Calculated properties

* Tl₂Hg₃S₄(2 0 1̄) surface (C2/c, No. 15), top layer Tl, then S, Hg, Tl, HgS₂ and S, from the bulk band edges: HSE06 E_vac − E_CBM 3.63 eV
* La₂MgVO₆(0001) surface (R3̄, No. 148), top layer a half layer of Mg, then LaO₃, from the bulk band edges: HSE06 E_vac − E_CBM 1.16 eV
* KP(0 1 0) surface (P2₁2₁2₁, No. 19), top layer K, then P and K, from the bulk band edges: r²SCAN+rVV10 E_vac − E_CBM 0.54 eV
* CeHf₃O₈(1 0 2) surface (P1̄, No. 2), top layer CeHfO₆, then 2 Hf, from the bulk band edges: r2SCAN E_vac − E_CBM 3.77 eV
* C₁₄H₁₈Cu₂N₂O₁₄(0 1 0) surface (P1̄, No. 2), top layer H (out of HO), then CH (out of CuCHO), 2 H, C, HO₂N, 2 H, ON (out of HO₂N), C, a half layer of H and CuCHO, from the bulk band edges: r²SCAN+rVV10 E_vac − E_CBM 3.93 eV
* ordered ZnTe₀.₅Se₀.₅(0 0 1) surface (P4̄m2, No. 115), top layer a half layer of Zn, then Se, from the bulk band edges: HSE06 E_vac − E_CBM 3.66 eV
* CaSe₂O₅(0 0 1) surface (Pbca, No. 61), top layer O, then O, from the bulk band edges: r2SCAN E_vac − E_CBM 2.65 eV
* CuPt-ordered In₀.₅Ga₀.₅As(011̄8) surface (R3m, No. 160), top layer As, then InGaAs, from the bulk band edges: HSE06 E_vac − E_CBM 4.68 eV